Computed values

According to MACE-MPA-0 (machine-learned potential), Nb₂WTe₆ (C2/m) (remark: doubtful: it includes the strain energy of another functional's geometry) has a formation energy of -0.34 eV/atom.
At the r2SCAN-L level, Sc₃IrZn₂ (P4/mmm) shows a formation energy of -0.64 eV/atom.
At the rev-vdW-DF2 level, ScGeSbSe4 (R3m) shows a formation energy of -0.76 eV/atom.
At the r²SCAN level, La₄Ni₈AgPtSb₆ (I-42m) shows a formation energy of -0.71 eV/atom.